DFT results

Calculations on hexagonal Cs₂NaAs (space group P6₃/mmc) with r²SCAN + SOC yield a hole-band spin splitting of 0.00 meV, a spin-splitting coefficient αVB of 0.00 eV Å, an energy separation of the spin-split conduction bands of 0.00 meV and a conduction-band spin-splitting coefficient α of 0.00 eV Å.
Calculations on monoclinic C₁₅H₁₀N₂O₂S (space group Cc) with r²SCAN + SOC yield a hole-band spin splitting of 0.00 meV and an energy separation of the spin-split conduction bands of 0.00 meV.
Calculations on trigonal CdHfCl₆ (space group P-31c) with r²SCAN + SOC yield a hole-band spin splitting of 0.00 meV, a spin-splitting coefficient αVB of 0.00 eV Å, an energy separation of the spin-split conduction bands of 0.00 meV and a conduction-band spin-splitting coefficient α of 0.00 eV Å.
Calculations on NaCaYH6 (space group P-6) with r²SCAN + SOC yield a hole-band spin splitting of 0.00 meV and an energy separation of the spin-split conduction bands of 9 meV.
Calculations on Li2BaSnS4 (space group I-42m) with r²SCAN + SOC yield a hole-band spin splitting of 0.00 meV and an energy separation of the spin-split conduction bands of 0.00 meV.
Calculations on GeS2 (space group Ibam) with r²SCAN + SOC yield a hole-band spin splitting of 0.00 meV, a spin-splitting coefficient αVB of 0.00 eV Å, an energy separation of the spin-split conduction bands of 0.00 meV and a conduction-band spin-splitting coefficient α of 0.00 eV Å.
With r²SCAN + SOC, we obtain for orthorhombic K₅ThF₉ (space group Cmc2₁) a hole-band spin splitting of 6 meV and an energy separation of the spin-split conduction bands of 0.00 meV.
With r²SCAN + SOC, we obtain for K2GeBr4 (space group Fdd2) a hole-band spin splitting of 68 meV and an energy separation of the spin-split conduction bands of 35 meV.
With r²SCAN + SOC, we obtain for orthorhombic Rb₆Si₁₀O₂₃ (space group Amm2) a hole-band spin splitting of 2 meV and an energy separation of the spin-split conduction bands of 0.00 meV.
Calculations on monoclinic LaMoBO₆ (space group P2₁/c) with r²SCAN + SOC yield a hole-band spin splitting of 0.00 meV, a spin-splitting coefficient αVB of 0.00 eV Å, an energy separation of the spin-split conduction bands of 0.00 meV and a conduction-band spin-splitting coefficient α of 0.00 eV Å.
Calculations on monoclinic KYbBr₃ (space group Cm) with r²SCAN + SOC yield a hole-band spin splitting of 5 meV, a spin-splitting coefficient αVB of 0.08 eV Å, an energy separation of the spin-split conduction bands of 0.00 meV and a conduction-band spin-splitting coefficient α of 0.09 eV Å.
With r²SCAN + SOC, we obtain for tetragonal Tl₂HfI₅Cl (space group I4mm) a hole-band spin splitting of 0.00 meV, a spin-splitting coefficient αVB of 0.08 eV Å and an energy separation of the spin-split conduction bands of 0.00 meV.
Calculations on triclinic Ca₈Zn₄Ge₅Si₃O₂₈ (space group P1) with r²SCAN + SOC yield a hole-band spin splitting of 0.00 meV and an energy separation of the spin-split conduction bands of 0.00 meV.
With r²SCAN + SOC, we obtain for triclinic C₁₈H₂₀O (space group P-1) a hole-band spin splitting of 0.00 meV, a spin-splitting coefficient αVB of 0.00 eV Å, an energy separation of the spin-split conduction bands of 0.00 meV and a conduction-band spin-splitting coefficient α of 0.00 eV Å.
Calculations on rhombohedral Sr₂LuSbO₆ (space group R-3) with r²SCAN + SOC yield a hole-band spin splitting of 0.00 meV, a spin-splitting coefficient αVB of 0.00 eV Å, an energy separation of the spin-split conduction bands of 0.00 meV and a conduction-band spin-splitting coefficient α of 0.00 eV Å.
With r²SCAN + SOC, we obtain for rhombohedral LaAlO3 (space group R-3c) a hole-band spin splitting of 0.00 meV, a spin-splitting coefficient αVB of 0.00 eV Å, an energy separation of the spin-split conduction bands of 0.00 meV and a conduction-band spin-splitting coefficient α of 0.00 eV Å.